crystal & system & functional & remark & result \\
\hline
germanium (100) surface in the 2×1 reconstruction with one hydrogen atom bonded to each dimer atom & C atom (in CH3; bonded to 3 H, and to Ge of the surface) of reacted InMe3 (split into C2H6In (on Ge) and CH3 (on Ge)), θ = 0.78 nm⁻² & r²SCAN+rVV10 & other products may be lower & bond length C-H 1.09 Å; bond length C-Ge (to the surface) 1.98 Å; height above the adsorbate-free surface's top heavy atom 1.8 Å \\
amorphous Si3N4 with NH2 and NH surface densities of 4.3 and 4.3 nm⁻², respectively & C atom (in a molecule with no bond to the surface; bonded to 3 H and C) of intact adsorbed EtOH, θ = 0.86 nm⁻² & r²SCAN+rVV10 & one small patch, and a learned potential made the glass; the surface is metastable, as it has a lower form & bond length C-H 1.09 Å; bond length C-C 1.52 Å; height above the adsorbate-free surface's top heavy atom 1.2 Å \\
α-cristobalite SiO2(101) surface with 4.9 single silanol groups per nm² & C atom (in C5H5O3Ru; bonded to H, O and 2 C; one of 2 alike) of the adsorbed product of the step O-Ru(C5H5)* + O3 → O-Ru(C5H5O3)* (earlier: RuCp2 binds at O-H and loses Cp as CpH), θ = 0.61 nm⁻² & r²SCAN+rVV10 & the product may have lower forms & bond length C-H 1.09 Å; bond length C-O 1.44 Å; shortest bond length C-C 1.51 Å; longest bond length C-C 1.56 Å; height above the adsorbate-free surface's top heavy atom 1.5 Å \\
pristine platinum (111) substrate & C atom (bonded to 2 H and C, and to Pt of the surface; one of 2 alike) of intact adsorbed C2H4, θ = 0.94 nm⁻² & r²SCAN+rVV10 & - & bond length C-H 1.09 Å; bond length C-C 1.49 Å; bond length C-Pt (to the surface) 2.09 Å; height above the adsorbate-free surface's top heavy atom 2.2 Å \\
pristine tungsten (110) substrate & C atom (bonded to 3 H and C) of intact adsorbed BuSH, θ = 0.88 nm⁻² & r²SCAN+rVV10 & at best metastable, as a reacted form is lower & bond length C-H 1.09 Å; bond length C-C 1.52 Å; height above the adsorbate-free surface's top heavy atom 4.3 Å \\
pristine monoclinic HfO2(-111) & C atom (bonded to 3 H and C; 3.8 Å above the adsorbate-free surface's top heavy atom; one of 2 alike) of intact adsorbed SiH3(NiPr2), θ = 0.76 nm⁻² & r²SCAN+rVV10 & at best metastable, as a reacted form is lower & bond length C-H 1.09 Å; bond length C-C 1.53 Å \\
hydroxylated monoclinic ZrO2(-111), with 4.5 bridging OH per nm² & C atom (in C12H10Co2O6; bonded to H, C and 2 Co) of reacted dicobalt hexacarbonyl tert-butylacetylene (rearranged), coverage 0.75 per nm² & r²SCAN+rVV10 & other products may be lower & bond length C-H 1.09 Å; bond length C-C 1.42 Å; shortest bond length C-Co 1.93 Å; longest bond length C-Co 1.98 Å; height above the adsorbate-free surface's top heavy atom 3.5 Å \\
silicon (100) surface in the 2×1 reconstruction with one hydrogen atom bonded to each dimer atom & C atom (in C9H17N2Zr; bonded to H, 2 C and Zr; one of 5 alike) of the adsorbed product of the step Si-H* + ZrCp(NMe2)3 → Si-Zr(C5H5)(NMe2)2* + HNMe2, θ = 0.85 nm⁻² & r²SCAN+rVV10 & the product may have lower forms & bond length C-H 1.08 Å; shortest bond length C-C 1.41 Å; longest bond length C-C 1.42 Å; bond length C-Zr 2.51 Å; height above the adsorbate-free surface's top heavy atom 3.8 Å \\
hydroxylated (001) surface of anatase TiO2 with 4.7 terminal OH groups per nm² & C atom (in C9H24N3Ti; bonded to 3 H and C; one of 3 alike) of the adsorbed product of the step O-H* + Ti(NEtMe)4 → O-Ti(NEtMe)3* + HNEtMe, θ = 0.78 nm⁻² & r²SCAN+rVV10 & the real surface's full reconstruction is left out; the product may have lower forms & bond length C-H 1.09 Å; bond length C-C 1.53 Å; height above the adsorbate-free surface's top heavy atom 3.2 Å \\
pristine copper (111) substrate & C atom (in C5H4; bonded to H and 2 C, and to Cu of the surface; one of 4 alike) of the adsorbed product of the step C5H5* → C5H4* + H* (earlier: Cp is adsorbed alone), θ = 1.14 nm⁻² & r²SCAN+rVV10 & the product may have lower forms & bond length C-H 1.09 Å; shortest bond length C-C 1.44 Å; longest bond length C-C 1.45 Å; bond length C-Cu (to the surface) 2.09 Å; height above the adsorbate-free surface's top heavy atom 2.0 Å \\
amorphous Al2O3 with 7.2 OH per nm² & C atom (in a molecule with no bond to the surface; bonded to H, 2 C and Mo; one of 12 alike) of intact adsorbed Mo(C6H6)2, coverage 0.90 per nm² & r²SCAN+rVV10 & one small patch, and a learned potential made the glass; the surface is metastable, as it has a lower form & bond length C-H 1.08 Å; bond length C-C 1.42 Å; bond length C-Mo 2.26 Å; height above the adsorbate-free surface's top heavy atom 0.3 Å \\
bare bixbyite In2O3(111) & C atom (bonded to 3 H and C) of intact adsorbed EtOH, coverage 0.56 per nm² & r²SCAN+rVV10 & - & bond length C-H 1.09 Å; bond length C-C 1.51 Å; height above the adsorbate-free surface's top heavy atom 2.1 Å \\